Computed values

| compound | space group | functional | result |
|---|---|---|---|
| ordered Ba<sub>1.5</sub>Ca<sub>0.5</sub>PBr | No. 8 | derived from HSE06, and from the study of self-trapping (r²SCAN, with the carrier's self-interaction removed), with any spin-orbit correction | calculated conduction band minimum relative to the small hole polaron level, with any spin-orbit correction to E<sub>g</sub> 1.31 eV |
| Ag<sub>3</sub>SbSe<sub>3</sub> | No. 161 | r²SCAN+rVV10 | V/N 24.1 Å³/atom |
| Mg<sub>2</sub>ZnO<sub>3</sub> | No. 164 | r²SCAN, without spin-orbit coupling, over all directions | electron effective mass m* 0.35 m0 |
| Pb<sub>2</sub>La<sub>2</sub>O<sub>7</sub> | No. 227 | r²SCAN | E<sub>f</sub> -2.33 eV atom⁻¹ |